Simulation summary

| Formula | Symmetry | Method | r2SCAN band gap before spin-orbit correction [eV] |
|---|---|---|---|
| BaSb | P-62m | r²SCAN | 0.45 |
| Mg4Sb2O | I4/mmm | r²SCAN | 0.61 |